## L12 Rh₃Sc
DFT-r2SCAN results
r2SCAN resistivity of a square wire of width 8 nm at room temperature: 24.8 μΩ-cm

## rhombohedral Li-Pd-Ag compound LiPd₂Ag₂ in No. 166
DFT-r2SCAN results
r2SCAN resistivity of a square wire of width 8 nm at room temperature: 7.9 μΩ-cm

## K2Au in I4/mmm
DFT-r2SCAN results
r2SCAN resistivity of a square wire of width 8 nm at room temperature: 72.1 μΩ-cm

## Ni2Po2Br in R-3m
DFT-r2SCAN results
r2SCAN resistivity of a square wire of width 8 nm at room temperature: 31.5 μΩ-cm

## fluorite-type NbH₂
DFT-r2SCAN results
r2SCAN resistivity of a square wire of width 8 nm at room temperature: 24.7 μΩ-cm

## hexagonal strontium calcium nickel phosphide (SrCaNi₂P₂) in No. 187
DFT-r2SCAN results
r2SCAN resistivity of a square wire of width 8 nm at room temperature: 19.5 μΩ-cm

## tetragonal RhCeGeN in No. 129
DFT-r2SCAN results
r2SCAN resistivity of a square wire of width 8 nm at room temperature: 40.8 μΩ-cm

## 1T-RhTe₂ in No. 164
DFT-r2SCAN results
r2SCAN resistivity of a square wire of width 8 nm at room temperature: 46.1 μΩ-cm

## hexagonal Ca-Ni-Ga compound CaNi₃Ga₂ in No. 191
DFT-r2SCAN results
r2SCAN resistivity of a square wire of width 8 nm at room temperature: 8.3 μΩ-cm

## cubic Ba-Hg compound BaHg in No. 221
DFT-r2SCAN results
r2SCAN resistivity of a square wire of width 8 nm at room temperature: 34.0 μΩ-cm

## orthorhombic Ti-Ga compound TiGa₂ in No. 65
DFT-r2SCAN results
r2SCAN resistivity of a square wire of width 8 nm at room temperature: 33.4 μΩ-cm

## RhIrB2 in P-6m2
DFT-r2SCAN results
r2SCAN resistivity of a square wire of width 8 nm at room temperature: 14.1 μΩ-cm

## hexagonal Ba-Pt-Be compound BaPt₃Be₂ in No. 191
DFT-r2SCAN results
r2SCAN resistivity of a square wire of width 8 nm at room temperature: 8.6 μΩ-cm

## trigonal cobalt nickel silicide (Co₂NiSi₆) in No. 164
DFT-r2SCAN results
r2SCAN resistivity of a square wire of width 8 nm at room temperature: 21.5 μΩ-cm

## trigonal Th₂CH₃ in No. 164
DFT-r2SCAN results
r2SCAN resistivity of a square wire of width 8 nm at room temperature: 62.1 μΩ-cm

## Sc2PbC in P63/mmc
DFT-r2SCAN results
r2SCAN resistivity of a square wire of width 8 nm at room temperature: 27.9 μΩ-cm